crystal & space group & system & method & remark & axial ¹⁰⁷Ag hyperfine coupling b (A∥ = a + 2b) [MHz] \\
\hline
diamond cubic Si & Fd-3m, cubic & H_i-Ag_Si, charge 0, spin 1, about C3v symmetry, nucleus: Ag with 1 H at 1.96 Å and 3 Si at 2.43 to 2.44 Å, part of the defect, 2.43 Å from the atom with the most spin & HSE06 & transition-metal guests' couplings missed their lab check; not fully relaxed; the orbital term is left out, and may be large & 10.5 \\
corundum (Al2O3) & - & Ag_Al defect, charge +1, spin 1/2, about C1 symmetry, nucleus: Ag with 6 O at 1.96 to 2.12 Å, part of the defect and with the most spin & DD-PBE0 on HSE06 geometries & transition-metal guests' couplings missed their lab check; the orbital term is left out, and may be large & -25.6 \\